Simulation summary

Q: What does r2SCAN+rVV10 give for baddeleyite-type HfO₂ (P21/c) containing compensating V_O on 3.12% of the O sublattice and 12.5% Y (cation basis) that fills in turn neighboring cation planes whose normal is the polar phase's b axis (fully relaxed Hf₂₈Y₄O₆₂ supercell)?
A: The effective coordination of Y atoms is 6.1, the mean bond length of yttrium atoms is 2.234 Å, the effective coordination of Hf atoms is 6.6, the mean bond length of hafnium atoms is 2.124 Å, the effective coordination of O atoms is 3.4 and the mean bond length of oxygen atoms is 2.134 Å.

Q: What does r2SCAN+rVV10 give for non-polar orthorhombic (Pbcn) HfO2 with Y on 12.5% of the cation sites, Ti on 6.25% of the cation sites and compensating vacancies on 3.12% of the O sites (stress-free, one quasi-random Hf26Y4Ti2O62 cell)?
A: The effective coordination of Y atoms is 5.8, the mean bond length of yttrium atoms is 2.250 Å, the effective coordination of Hf atoms is 5.6, the mean bond length of hafnium atoms is 2.073 Å, the effective coordination of Ti atoms is 4.6 and the mean bond length of titanium atoms is 1.908 Å.